[r2SCAN] Ca5 Mg4 (I4/mmm, No. 139): spectral reflectance R(λ) at 450 nm = 66 %, spectral reflectance R(λ) at 550 nm = 73 %, spectral reflectance R(λ) at 633 nm = 75 %, spectral reflectance R(λ) at 650 nm = 75 %
[r2SCAN] Co1 Cu1 Ge2 La1 (I-4m2, No. 119): spectral reflectance R(λ) at 450 nm = 45 %, spectral reflectance R(λ) at 550 nm = 47 %, spectral reflectance R(λ) at 633 nm = 48 %, spectral reflectance R(λ) at 650 nm = 49 %
[r2SCAN] Al2 B2 Cr1 Mo1 (Amm2, No. 38): spectral reflectance R(λ) at 450 nm = 47 %, spectral reflectance R(λ) at 550 nm = 49 %, spectral reflectance R(λ) at 633 nm = 50 %, spectral reflectance R(λ) at 650 nm = 50 %
[r²SCAN+rVV10] Ca2 Sb4 Sc1 Zr1 (P2/m, No. 10): spectral reflectance R(λ) at 450 nm = 30 %, spectral reflectance R(λ) at 550 nm = 32 %, spectral reflectance R(λ) at 633 nm = 40 %, spectral reflectance R(λ) at 650 nm = 42 %
[r2SCAN] Ga6 Sr1 Zn2 (P4/mmm, No. 123): spectral reflectance R(λ) at 450 nm = 77 %, spectral reflectance R(λ) at 550 nm = 76 %, spectral reflectance R(λ) at 633 nm = 75 %, spectral reflectance R(λ) at 650 nm = 74 %
[r²SCAN+U] cubic perovskite SrFeO3 (Pm-3m): spectral reflectance R(λ) at 450 nm = 33 %, spectral reflectance R(λ) at 550 nm = 24 %, spectral reflectance R(λ) at 633 nm = 21 %, spectral reflectance R(λ) at 650 nm = 20 %
[r2SCAN] La1 Pd2 Y1 (P21/m, No. 11): spectral reflectance R(λ) at 450 nm = 42 %, spectral reflectance R(λ) at 550 nm = 50 %, spectral reflectance R(λ) at 633 nm = 51 %, spectral reflectance R(λ) at 650 nm = 51 %
[r2SCAN] C1 Hf2 Ni1 (Cmcm, No. 63): spectral reflectance R(λ) at 450 nm = 49 %, spectral reflectance R(λ) at 550 nm = 48 %, spectral reflectance R(λ) at 633 nm = 49 %, spectral reflectance R(λ) at 650 nm = 49 %
[r2SCAN] Ir1 Ni1 Zn1 (I4mm, No. 107): spectral reflectance R(λ) at 450 nm = 65 %, spectral reflectance R(λ) at 550 nm = 67 %, spectral reflectance R(λ) at 633 nm = 67 %, spectral reflectance R(λ) at 650 nm = 66 %
[r2SCAN] Ag1 In4 Sn1 (Fddd, No. 70): spectral reflectance R(λ) at 450 nm = 85 %, spectral reflectance R(λ) at 550 nm = 85 %, spectral reflectance R(λ) at 633 nm = 86 %, spectral reflectance R(λ) at 650 nm = 86 %
[r2SCAN] aluminium diboride (P6/mmm, No. 191): spectral reflectance R(λ) at 450 nm = 45 %, spectral reflectance R(λ) at 550 nm = 55 %, spectral reflectance R(λ) at 633 nm = 75 %, spectral reflectance R(λ) at 650 nm = 79 %
[r2SCAN] Bi1 N1 Sc2 (P4/nmm, No. 129): spectral reflectance R(λ) at 450 nm = 43 %, spectral reflectance R(λ) at 550 nm = 42 %, spectral reflectance R(λ) at 633 nm = 41 %, spectral reflectance R(λ) at 650 nm = 40 %
[r2SCAN] Ag3 Ga3 In1 (P63/mmc, No. 194): spectral reflectance R(λ) at 450 nm = 80 %, spectral reflectance R(λ) at 550 nm = 84 %, spectral reflectance R(λ) at 633 nm = 84 %, spectral reflectance R(λ) at 650 nm = 84 %
[r2SCAN] CuAg2Zn (Imm2): spectral reflectance R(λ) at 450 nm = 64 %, spectral reflectance R(λ) at 550 nm = 90 %, spectral reflectance R(λ) at 633 nm = 93 %, spectral reflectance R(λ) at 650 nm = 93 %
[r2SCAN] MgZr6Zn2 (C2/m): spectral reflectance R(λ) at 450 nm = 56 %, spectral reflectance R(λ) at 550 nm = 57 %, spectral reflectance R(λ) at 633 nm = 57 %, spectral reflectance R(λ) at 650 nm = 56 %
[r2SCAN] Ag6 Ca1 Ga4 (P-6m2, No. 187): spectral reflectance R(λ) at 450 nm = 61 %, spectral reflectance R(λ) at 550 nm = 73 %, spectral reflectance R(λ) at 633 nm = 76 %, spectral reflectance R(λ) at 650 nm = 76 %
[r2SCAN] Mg5ZrAg6 (Immm): spectral reflectance R(λ) at 450 nm = 70 %, spectral reflectance R(λ) at 550 nm = 68 %, spectral reflectance R(λ) at 633 nm = 70 %, spectral reflectance R(λ) at 650 nm = 70 %
[r²SCAN+rVV10] Ag1 Ge5 Te6 (C2/m, No. 12): spectral reflectance R(λ) at 450 nm = 75 %, spectral reflectance R(λ) at 550 nm = 72 %, spectral reflectance R(λ) at 633 nm = 70 %, spectral reflectance R(λ) at 650 nm = 70 %
[r2SCAN] ScZrNS (R3m): spectral reflectance R(λ) at 450 nm = 39 %, spectral reflectance R(λ) at 550 nm = 47 %, spectral reflectance R(λ) at 633 nm = 49 %, spectral reflectance R(λ) at 650 nm = 49 %
[r2SCAN] Ni2 Sc1 Y1 (P4/mmm, No. 123): spectral reflectance R(λ) at 450 nm = 42 %, spectral reflectance R(λ) at 550 nm = 40 %, spectral reflectance R(λ) at 633 nm = 44 %, spectral reflectance R(λ) at 650 nm = 46 %
[r2SCAN] Ca3 Ge4 Pd7 (C2/m, No. 12): spectral reflectance R(λ) at 450 nm = 50 %, spectral reflectance R(λ) at 550 nm = 54 %, spectral reflectance R(λ) at 633 nm = 57 %, spectral reflectance R(λ) at 650 nm = 58 %
[r2SCAN] Al3 C4 Hf2 (P63/mmc, No. 194): spectral reflectance R(λ) at 450 nm = 37 %, spectral reflectance R(λ) at 550 nm = 34 %, spectral reflectance R(λ) at 633 nm = 32 %, spectral reflectance R(λ) at 650 nm = 31 %
[r2SCAN] Ge1 Pd5 Sc6 (Immm, No. 71): spectral reflectance R(λ) at 450 nm = 27 %, spectral reflectance R(λ) at 550 nm = 36 %, spectral reflectance R(λ) at 633 nm = 52 %, spectral reflectance R(λ) at 650 nm = 55 %
[r2SCAN] Au5 Pd6 S1 (Immm, No. 71): spectral reflectance R(λ) at 450 nm = 52 %, spectral reflectance R(λ) at 550 nm = 57 %, spectral reflectance R(λ) at 633 nm = 61 %, spectral reflectance R(λ) at 650 nm = 61 %